Simulation summary

* FeCuF$_{6}$ (space group R-3): r2SCANh theoretical min. direct gap 2.68 eV, calculated density 4.04 g/cm³
* HS3Cl3F2 (space group P1), no spin: r2SCAN+D4 theoretical min. direct gap 2.62 eV
* MnPb$_{2}$TeO$_{6}$ (space group Fm-3m): r2SCAN+U theoretical min. direct gap 1.64 eV
* LuKP$_{2}$S$_{6}$ (space group P-1): HSE06 theoretical min. direct gap 3.61 eV
* Lu$_{2}$NbO$_{6}$H (space group P1): HSE06 theoretical min. direct gap 5.42 eV
* ZnCuTlSe$_{2}$ (space group I-4m2): HSE06 theoretical min. direct gap 1.67 eV
* TiRb$_{2}$TeS$_{2}$ (space group C2/m): HSEsol theoretical min. direct gap 1.72 eV, calculated density 3.32 g/cm³, ΔE vs. competing phases 67 meV per atom
* OsI3 (osmium(III) iodide) (space group Pmmn): HSE06 theoretical min. direct gap 1.17 eV
* Al$_{2}$CaSe$_{4}$ (space group Cccm): HSEsol theoretical min. direct gap 4.03 eV, calculated density 3.98 g/cm³, ΔE vs. competing phases -12 meV per atom
* SrGeN2 (space group P21/c): r²SCAN theoretical min. direct gap 3.28 eV
* CsKCl$_{2}$O$_{8}$ (space group I-4m2): HSE06 theoretical min. direct gap 7.48 eV, calculated density 2.87 g/cm³, ΔE vs. competing phases 82 meV per atom
* 10H-ZnS (space group P63mc): HSE06 theoretical min. direct gap 3.39 eV; vs experiment: ZnS (sphalerite, F-43m): band gap 3.6 eV (at Γ)
* double perovskite barium manganese tungstate (space group Fm-3m): HSE06 theoretical min. direct gap 3.32 eV, calculated density 7.34 g/cm³
* NaCaScO3 (space group C2): HSE06 theoretical min. direct gap 5.79 eV
* Bi$_{2}$ZnMgCa (space group P3m1): HSE06 theoretical min. direct gap 0.18 eV
* GaInK$_{2}$Te$_{4}$ (space group I-4): r²SCAN theoretical min. direct gap 1.72 eV
* monoclinic chromous sulfide: r²SCAN theoretical min. direct gap 0.24 eV
* MnCoF$_{8}$ (space group Imm2): r2SCAN+U theoretical min. direct gap 1.76 eV
* AlBN$_{2}$ (space group Pna2$_{1}$): HSE06 theoretical min. direct gap 6.54 eV, calculated density 3.46 g/cm³, ΔE vs. competing phases 228 meV per atom
* calcium niobium oxynitride (CaNbO$_{2}$N) (space group Pmc2$_{1}$): HSE06 theoretical min. direct gap 2.93 eV, calculated density 4.82 g/cm³, ΔE vs. competing phases 32 meV per atom
* P2O5 (space group Fdd2): HSE06 theoretical min. direct gap 7.63 eV
* HfBaTe$_{3}$ (space group Pnma): HSEsol theoretical min. direct gap 0.78 eV, calculated density 6.98 g/cm³, ΔE vs. competing phases 48 meV per atom
* cobaltic chloride (CoCl$_{3}$) (space group R-3): r2SCAN+U theoretical min. direct gap 2.36 eV
* BaNaN (space group P4/nmm): HSE06 theoretical min. direct gap 0.68 eV